Task: estimate the DFT (PBEsol) result for Ca2TiSe4 (space group Cmmm).
Answer: lowest zone-centre optic mode frequency (negative when imaginary) -149.7 cm⁻¹, threshold energy for strong absorption (10 per micrometer) 1.258 eV, R at 589 nm 24.81 %, real part of the complex refractive index at 589 nm 2.642, extinction coefficient κ (λ = 589 nm) 0.889 and real part of the complex refractive index at 193 nm 1.732

Task: estimate the MS0 result for Fe3Ni (space group P4/mmm).
Answer: D(E) averaged from about 0.2 eV below to about 0.2 eV above E_F 0.699 states/eV per atom, spin polarisation in the vicinity of the Fermi level -53.15 %, largest atomic spin magnetic moment 2.882 μB and ΔE (vs. R-3m phase) -3.32 meV atom⁻¹

Task: estimate the HSE06 hybrid DFT result for NbPt3 (space group I4/mmm).
Answer: calculated band gap 0.00 eV

Q: What does sX-LDA give for LaPdAs (space group P-6m2)?
A: The D(E) averaged from about 0.2 eV below to about 0.2 eV above E_F is 0.242 states/eV per atom and the Fermi-surface average of v_F is 3.719 10⁵ m/s.